Task: estimate the DD-PBE0 on HSE06 geometries result for vanadium (V, which isn't a vacancy) on Al's site in α-Al2O3 (R-3c) (charge +1, spin 1/2, about C1 symmetry, nucleus: Al with 6 O at 1.85 to 1.96 Å, 3.28 Å from the atom with the most spin) (remark: the isotropic part lacks core polarization).
Answer: isotropic ²⁷Al HFCC 9.14 MHz and ²⁷Al dipolar hyperfine coupling b (A∥ = a_iso + 2b) 1.12 MHz

Q: What does r²SCAN on HSE06 geometries give for the complex formed by substitutional nitrogen on the oxygen site and substitutional nitrogen on the oxygen site (NO–NO) in polar orthorhombic hafnium(IV) oxide (Pca2_1) (charge -1, spin 1/2, on the O site with 3 Hf at a mean 2.10 Å and the O site with 4 Hf at a mean 2.18 Å, about C1 symmetry, nucleus: O with 3 Hf at 2.02 to 2.16 Å, 2.71 Å from the atom with the most spin) (remark: this charge is never the stable one; the electron may be partly the host's own; in a test radical the isotropic part was over 25% off the all-electron value)?
A: The ¹⁷O A_iso is -10.6 MHz and the anisotropic ¹⁷O hyperfine coupling constant b (A∥ = a + 2b) is -5.68 MHz.

Task: estimate the r2SCAN result for Ti_Ga at the Ga core of the 30° Shockley partial dislocation in gallium monoarsenide (F-43m) (Burgers vector 1/6⟨112⟩, line along ⟨110⟩, glide plane (111), core structure: glide set, with its core atoms paired along the line, one defect per 16.0 Å of line).
Answer: nearest-neighbor distance of Ti at the dislocation core, charge state 0 2.52 Å, q_Löwdin(Ti) at the dislocation core, defect charge q = 0 0.93 e, m_Hirshfeld(Ti) at the dislocation core, q = 0 0.93 μ_B, distance from the dislocation core center to the most stable site, q = 0 3.2 Å and excess Voronoi volume, in the undecorated dislocation core, of the lowest-energy site for defect charge 0 5.0 %

Task: estimate the HSE06 ΔSCF on r²SCAN+rVV10 geometries result for a B atom (bonded to 3 Cl, and to O of the surface) of intact adsorbed BCl3 on MgO(111) (hydroxylated, bridging OH: 13.1 nm⁻²) (coverage 1.09 per nm²) (remark: its lab check passed, but had no case like this; a bond of the surface opens).
Answer: B 1s core-level binding energy (CLBE, from the surface's pre-adsorption vacuum level, aligned to one measured peak) 195.29 eV

Task: estimate the HSE06 result for Li on Al's site next to Y on Al's site in wurtzite AlN (P63mc) (charge -1, spin 1/2, about Cs symmetry, nucleus: Al with 4 N at 1.84 to 1.91 Å, 4.67 Å from the atom with the most spin, mean of 2 alike) (remark: the isotropic part lacks core polarization).
Answer: isotropic ²⁷Al HFCC 1.66 MHz and ²⁷Al dipolar hyperfine coupling b (A∥ = a_iso + 2b) 0.97 MHz

Q: What does rev-vdW-DF2 give for the reaction Hf(MeCp)2* → Hf(cyclo[C(CH2)CHCHCHCH])(MeCp)* + H* on Hf/N-terminated HfN(100) (remark: this method missed its lab check; the barrier may be too low, as DFT didn't follow the whole path)?
A: The Ea from the adsorbed reactant is 0.59 eV.

Task: estimate the LDA on r²SCAN+rVV10 geometries result for a free-standing (010) film of 6 cation layers cut from polar orthorhombic (Pca21) Hf0.5Zr0.5O2 (polar axis c, Hf and Zr in alternate planes, 2×1 cell, bare, doped with 1 Si for Hf per 53 Å² cell, dopants in the second cation layer) (remark: the same calculation in r2SCAN+rVV10 missed its lab check).
Answer: E_seg (vs. middle of the slab, negative = favorable) -0.933 eV per Si

Task: estimate the ωB97M-V//ωB97X-D3(BJ) result for the gas-phase ligand exchange Hf(CH3O)4 + Zn(C2H5)2 → Hf(C2H5)(CH3O)3 + Zn(C2H5)(CH3O) (remark: not checked against measurements).
Answer: ΔH_rxn at 298 K 106.9 kJ/mol, molar Gibbs energy change on reaction at 100 °C and a pressure of 1 bar 97.0 kJ/mol, molar Gibbs energy change on reaction at 200 °C and a pressure of 1 bar 93.8 kJ/mol, molar Gibbs energy change on reaction at 300 °C and a pressure of 1 bar 90.6 kJ/mol and molar Gibbs energy change on reaction at 400 °C and a pressure of 1 bar 87.3 kJ/mol

Task: estimate the PBE0-D3(BJ)/SMD//B3LYP-D4 result for H3O⁺-mediated In–O bond hydrolysis in InCl2(H2O)–OIn(OH)2(H2O) (In2O3 cluster model) in aqueous solution (3 further explicit waters, etchant at 1 mol/L, hydrolysis) (remark: this method missed its lab check; includes the metal's uptake of water; the metal may hold too few waters; forms with a further bridge, which can be much lower, were left out).
Answer: ΔGRC relative to isolated reactants (T = 25 °C) -55.3 kJ/mol, Gibbs free energy of activation for In–O bond cleavage at 25 °C relative to the separated reactants -23.8 kJ/mol and ΔG of the product complex vs. separated reactants (25 °C) -35.8 kJ/mol

Task: estimate the PBEsol on HSE06 geometries result for the complex formed by substitutional germanium and substitutional magnesium (GeC–MgC) in carbon (Fd-3m) (charge +1, spin 1/2, about Cs symmetry, nucleus: Ge with 4 C at 1.85 to 2.35 Å and 1 Mg at 2.25 Å, part of the defect, 2.45 Å from the atom with the most spin) (remark: the isotropic part lacks core polarization).
Answer: ⁷³Ge Fermi contact hyperfine interaction 9.27 MHz and anisotropic ⁷³Ge hyperfine coupling constant b (A∥ = a + 2b) 0.72 MHz

Task: estimate the DD-PBE0 on HSE06 geometries result for Ca on Ga's site next to In on Ga's site in β-Ga2O3 (C2/m) (charge 0, spin 1/2, on the Ga site with 6 O at a mean 2.00 Å and the Ga site with 6 O at a mean 2.00 Å, about C1 symmetry, nucleus: O with 3 Ga at 1.84 to 1.97 Å, 2.79 Å from the atom with the most spin).
Answer: ¹⁷O A_iso -13.0 MHz, anisotropic ¹⁷O hyperfine coupling constant b (A∥ = a + 2b) -10.0 MHz, ¹⁷O quadrupole coupling constant 4.32 MHz and N↑ − N↓ in the atom's Voronoi cell 0.055 electrons

Q: What does HSE06//r²SCAN+rVV10 give for the reaction HF(g) → HF(surface, split or whole) on (0001) face of β-Si3N4 (6.0 NH2 + 6.0 NH per nm²) after adsorption of 0.7 HF per nm² (1.50 nm² cell) (remark: not checked against measurements)?
A: The mean reaction energy between zero coverage and this coverage is -1.15 eV.

Q: What does r2SCAN give for a Zn atom (bonded to 4 O; 2.15 Å from the defect) at an O vacancy (charge +2; the missing O was bonded to 2 In and 2 Zn; nearest metals Zn at 2.1 Å, In at 2.2 Å, In at 2.3 Å, Zn at 2.5 Å and Ga at 2.7 Å) in InGaZnO4 (amorphous, quench rate = 3 K/ps) (remark: not checked against measurements; a learned potential made the glass; includes a lasting rearrangement of the glass; without the cell's charged background, about 0.2 eV higher per unit of positive charge; with the core hole its sign may differ)?
A: The Zn 1s XPS binding energy shift (initial-state approximation) referenced to the mean of all Zn sites in the defect-free film is 0.07 eV and the defect-induced initial-state shift in the Zn 1s binding energy of the same atom is -0.07 eV.

Q: What does r²SCAN+rVV10//rev-vdW-DF2 give for SiH2I2(ad) → SiH2I(ad) + I(ad) on Ni/Si-terminated NiSi(111) precovered with CO at 8.6 × 10¹⁴ cm⁻² (1.16 nm² cell) (remark: the same calculation in rev-vdW-DF2 missed its lab check on clean surfaces' barriers; the layer rearranges into a higher form than its reference, and a lower one may exist)?
A: The TS energy vs. gas-phase reactant is 2.00 eV.

Q: What does r2SCAN give for substitutional manganese on the aluminum site (MnAl) in cubic aluminium arsenide (in its lowest form at each charge) (remark: not checked against measurements)?
A: The (+/0) defect level above the top of the valence band is 0.03 eV, the d(ET − EV)/dp, +1/0 level is 5 meV/GPa and the rate of change with pressure of EC − ET for the (+1/0) level is -25 meV/GPa.

Task: estimate the r²SCAN+rVV10 result for the H-terminated Ge(111) surface, one H atop each top Ge atom, after Cl substitution of 0.8 H nm⁻² (1.25 nm² cell) (remark: from a provisional projection).
Answer: pre-modification mean ICOHP of the Ge-Ge back bonds that survive, at surface Ge that becomes bonded to 1 added Cl -5.29 eV and bond-averaged ICOHP for intact back bonds from surface Ge with 1 added Cl to neighboring Ge, after modification -5.29 eV

Task: estimate the RPBE on r²SCAN+rVV10 geometries result for ferroelectric orthorhombic (Pca2_1) Hf0.5Zr0.5O2(111) sandwiched between short-circuited Pt(111) electrodes (6 cation planes thick, ordered alloy, fcc Pt strained to fit the film, abrupt single-domain model, polarization counted from cubic fluorite, with La in place of all the outermost cations and 1/2 O removed for each outermost cation at its top interface) (remark: not checked against measurements; an electrode reconstructed; such voltages were far off in lab checks, mostly with the wrong sign).
Answer: built-in potential difference at zero D field (electron SBH, top minus bottom) 0.84 V

Task: estimate the HSE06 result for substitutional platinum on the tin site (PtSn) in ordered inverse spinel dizinc stannate (P4_122) (with the pure elements as reservoirs) (remark: a hybrid suits this metal reservoir poorly; not checked against measurements).
Answer: formation energy (EF = Eg/2) 3.21 eV, lowest-formation-energy charge state at midgap 0.00 e, defect formation energy at the valence band maximum (q = +1) 2.58 eV and defect formation energy at the valence band maximum (q = 0) 3.21 eV

Task: estimate the TASK on r²SCAN geometries result for GaAlAs2 (space group P-4m2) in which Zn replaces 6.25% of the Ga atoms (6.8×10²⁰ cm⁻³) (ordered alloy, periodic array of neutral dopants, at the undoped r2SCAN lattice, no spin-orbit coupling) (remark: not checked against measurements).
Answer: εv − εF 0.185 eV and EC − EF 2.165 eV

Task: estimate the LAK on r²SCAN geometries result for an O atom (bonded to 1 In and 2 Zn; 3.13 Å from the defect) at an O vacancy holding one H (charge -1; as H on metal; the missing O was bonded to 2 In, 1 Ga and 1 Zn; nearest metals In at 1.7 Å, Ga at 1.8 Å, Zn at 2.3 Å, In at 2.5 Å and Zn at 3.8 Å) in amorphous In-Ga-Zn-O (In:Ga:Zn = 4:1:1) (remark: such values missed their lab check; a learned potential made the glass; metals trap two of the electrons, and in HSE06 such forms are almost never as stable as charge +1).
Answer: ¹⁷O quadrupole coupling constant (C_Q) 4.71 MHz

Task: estimate the harmonic transition-state theory on r²SCAN+rVV10//rev-vdW-DF2 result for the MoSi2(110) surface step CH4(a) → CH3(a) + H(a) (tetragonal phase, Mo/Si-terminated) (remark: the same calculation in rev-vdW-DF2 missed its lab check on barriers).
Answer: log10(kf/s⁻¹) at 200 °C 2.3, log10(kf/s⁻¹) at 300 °C 3.9, log10(kf/s⁻¹) at 400 °C 5.1, lg(k_rev/s⁻¹) at 300 °C, site-normalised, unit coverages 8.8 and reactive sticking coefficient at 300 °C (log10) -7.4

Q: What does r²SCAN+rVV10 give for a gain peak (mostly the C-O stretch of CO bonded to Ru) in the infrared difference spectrum (after less before, reacting groups only, field normal to the surface, 20 cm-1 line width) of the step O-H* + RuCpEt(CO)2 → O-Ru(C5H5)(CO)2* + C2H6 on α-cristobalite SiO2(101) slab bearing 4.9 single silanols (≡Si-OH) per square nanometer of surface (1.6 nm² cell) (remark: not checked against measurements; the product may have lower forms)?
A: The IR band strength gained per cell, quoted for a single line with the same peak height is 64 km/mol.

Q: What does ωB97X-D3(BJ) give for the ligand-exchange pathway from TiH3I + BH3 to TiH4 + BH2I in the gas phase?
A: The change in entropy from reactants to products at 298 K and 1 bar is -2.8 J/(mol K) and the zero-point energy difference (products minus reactants) is -4.4 kJ/mol.

Q: What does r²SCAN with HSE06 band edges give for substitutional silicon on the nitrogen site (SiN) in w-indium mononitride (remark: an unsure finite-size correction; this method missed its lab check)?
A: The (4+/2+) defect level above the top of the valence band is 0.65 eV and the (4+/2+) defect level below the bottom of the conduction band is 0.03 eV.